Computed values

MACE-MPA-0 (machine-learned potential) gives CoGe3Pd2Ti3 in Amm2, #38 (+0.5% [100] uniaxial strain) an atomic volume of 15.1 Å3/atom.